hydroxylated wz-ZnO(0001) (5.6 μ-OH nm⁻²), C atom (in C6H15InN; bonded to 2 H, N and C) of the adsorbed product of the step O-H* + InMe2(dmp) → O-InMe(dmp)* + CH4 (dmp = 3-dimethylaminopropyl), θ = 0.92 nm⁻² by PBEsol ΔSCF on r²SCAN+rVV10 geometries (remark: its lab check passed, but had no case like this; the slab has an unscreened polarization field; the slab's own field lowers the top's lines by roughly 0.2 eV against the substrate's; the product may have lower forms) => C 1s binding energy (referenced to the vacuum level of the adsorbate-free surface, calibrated to one measured line) 289.36 eV
amorphous Ga-Zn oxide (Ga:Zn = 1:1), O atom (bonded to 1 Ga and 2 Zn; 2.97 Å from the defect) at interstitial H (charge +1; as a hydroxyl; nearest metals Ga at 2.4 Å, Ga at 2.4 Å, Zn at 2.5 Å, Zn at 2.6 Å and Zn at 2.9 Å) by r²SCAN (remark: not checked against measurements; a learned potential made the glass; without the cell's charged background, about 0.2 eV higher per unit of positive charge; with the core hole its sign may differ) => initial-state O 1s core-level binding energy shift relative to the O average in the defect-free film 0.25 eV, defect-induced initial-state shift in the O 1s binding energy of the same atom 0.11 eV
TiB2/o-ZrO2/TiB2 stack in short circuit ((001)-oriented Pca2_1 film, B-terminated (0001) electrodes), 8-cation-layer film, TiB2 (AlB2 structure) strained to the film lattice, abrupt monodomain model, polarization referenced to the cubic fluorite phase and pointing from the first layer to the last by r²SCAN+rVV10 (remark: not checked against measurements) => average atoms-in-molecules (AIM) charge per cation in cation layer 7 2.68 e, average atoms-in-molecules (AIM) charge per cation in cation layer 8 2.48 e
amorphous In-Zn oxide (In:Zn = 1:5), O atom (bonded to 1 In and 3 Zn; 3.07 Å from the defect) at an O vacancy (charge 0; the missing O was bonded to 2 In and 2 Zn; nearest metals In at 1.7 Å, Zn at 1.9 Å, Zn at 2.1 Å, In at 2.9 Å and Zn at 3.2 Å) by LAK on r²SCAN geometries (remark: such values missed their lab check; a learned potential made the glass; it may ionize in a larger cell) => oxygen-17 quadrupolar coupling C_Q -1.49 MHz